galena (PbS), Pd<sub>Pb</sub> | r2SCAN+rVV10 | shortest Pd–S bond length, q = 0: 2.44 Å | Δr(Pd) from the lattice site, q = 0: 0.00 Å | shortest Pd–S bond length, q = -2: 2.42 Å | Δr(Pd) from the lattice site, q = -2: 1.46 Å